{"compound": "SrCo₂As₂", "space_group": "I4/mmm", "system": "(101) surface, slab thickness = 7.4 Å", "method": "GGA-PBE", "average nearest-neighbor distance [Å]": 2.454, "distance between the top and bottom atomic planes of the slab [Å]": 6.365, "shortest interatomic distance [Å]": 2.240}